DFT results

At the r2SCAN level, Ca2RuO4 (P21/c) shows an elastic shear modulus of 44 GPa and an E of 119 GPa.